Calculated properties

Crystal; Space group; Theory; Remark; Formation energy [eV per atom]
Al2 Ga3 N1 Sb4; R3m; HSE; -; 0.03
HfNiZn2; F-43m; HSE; -; -0.27
TaNb6Pd; I4/mmm; HSE; -; -0.08
Cu1 Ir1 Pt2; Pmmm; GGA-PBEsol; -; 0.02
Ti2Nb; I4/mmm; HSE; -; 0.13
P3 Sr1; C2/m; MACE-MPA-0 (machine-learned potential); -; -0.66
Rb2MoCl4Br2; I4/mmm; r²SCAN; -; -1.64
SnPb4Ge5; R3m; MS-B86bl; doubtful: it includes the strain energy of another functional's geometry; 0.21